Simulation summary

Within DFT-PBEsol, the band of the umbrella of CH3 bonded to C (one mode per cell) at the reacting site after the step O-SiMe3* + ZnEt2 → O-ZnEt* + SiMe3Et (earlier: SiMe3(NMe2) binds at O-H and loses NMe2 as HNMe2) on low-cristobalite SiO₂(101) (single-silanol coverage: 4.9 nm⁻²) (1.6 nm² cell) (remark: not checked against measurements; the product may have lower forms; rough, from few k-points) is found to have an infrared intensity per cell, sum of the two in-plane polarizations of 0.4 km/mol.

The band of the symmetric C-H stretch of CH3 bonded to C (mixed with the antisymmetric C-H stretch of CH3 bonded to O; 2 modes per cell) at the reacting site after the step Si-H* + Hf(MeCp)2Me(OMe) → Si-Hf(MeCp)2(OMe)* + CH4 on H–Si(100)(2×1) with one Si–H bond per dimer atom (1.2 nm² cell) was studied in DFT-PBEsol (remark: not checked against measurements; the product may have lower forms; rough, from few k-points), where its infrared intensity per cell, sum of the two in-plane polarizations equals 24 km/mol.

Within DFT-PBEsol, the band of the Al-O stretch of OH bonded to Al and In (mixed with the Al-O stretch of O bonded to Al and two Zn; one mode per cell) at the reacting site after the step O-H* + O-AlCl2* → (O)2AlCl* + HCl (earlier: AlCl3 monomer binds at O-H and loses Cl as HCl) on amorphous InGaZnO₄ surface carrying 6.9 × 10¹⁴ OH/cm² (1.2 nm² cell) (remark: not checked against measurements; one small patch, and a learned potential made the glass; other bonds also changed, which the equation doesn't show; the product may have lower forms) is found to have an integrated IR absorption intensity per cell, polarised along the surface normal of 13 km/mol.

Within DFT-PBEsol, the band of the symmetric N-H stretch of weakly hydrogen-bonded NH2 bonded to Hf and Si (mixed with the symmetric N-H stretch of weakly hydrogen-bonded NH2 bonded to Si; one mode per cell) at the reacting site after the step N-H* + HfCl4 → N-HfCl3* + HCl on amorphous Si3N4 with 4.3 NH2 and 4.3 NH per nm² (1.2 nm² cell) (remark: not checked against measurements; one small patch, and a learned potential made the glass; the product may have lower forms; rough, from few k-points) is found to have an infrared intensity per cell, sum of the two in-plane polarizations of 84 km/mol.

The band of the Ru-N stretch of NH2 bonded to N and Ru (mixed with the skeletal bend at NH bonded to N and two Ru; one mode per cell) at the reacting site after the step N2H4 → NHNH2* + H* (N2H4 dissociates at a bond to H) on clean Ru(0001) surface (1.0 nm² cell) was studied in r²SCAN+rVV10 (remark: not checked against measurements; the product may have lower forms), where its integrated IR absorption intensity per cell, polarised along the surface normal equals 0.1 km/mol.

Within r²SCAN+rVV10, the band of the O-H stretch of OH bonded to Hf (one mode per cell) at the reacting site before the step O-H* + SiMe3(NMe2) → O-SiMe3* + HNMe2 on amorphous HfO₂ surface carrying 6.7 × 10¹⁴ OH/cm² (1.2 nm² cell) (remark: not checked against measurements; one small patch, and a learned potential made the glass) is found to have an integrated IR absorption intensity per cell, polarised along the surface normal of 9.2 km/mol.

Within DFT-PBEsol, the band of the C-H stretch of CH3 bonded to N (3 modes per cell) at the reacting site after the step C-H* + Hf(NMe2)4 → C-Hf(NMe2)3* + HNMe2 on diamond(111) with each topmost C atom bonded to one H atom (0.9 nm² cell) (remark: not checked against measurements; the product may have lower forms; rough, from few k-points) is found to have an infrared intensity per cell, sum of the two in-plane polarizations of 24 km/mol.

Within r²SCAN+rVV10, the band of the O-H stretch of weakly hydrogen-bonded OH bonded to two Al (the 3rd highest in wavenumber of 3 such; one mode per cell) at the reacting site after the step Ru(dmbd)(CO)3 → Ru(dmbd)(CO)2* + CO (dmbd = 2,3-dimethylbutadiene) on hydroxylated alpha-Al₂O₃ (0001) carrying 15.3 × 10¹⁴ bridging OH/cm² (1.4 nm² cell) (remark: not checked against measurements; the product may have lower forms) is found to have an integrated IR absorption intensity per cell, polarised along the surface normal of 150 km/mol.